DFT results

* tetragonal Cu₄Zn (space group I4/m, no. 87): rSCAN computed E_g 0.00 eV
* orthorhombic PtPdGeSi(1 0 0) slab (space group Pmn2₁, no. 31), film thickness 7.2 Å: PET-MAD-S 1.6 (machine-learned potential) surface energy 1.39 J/m²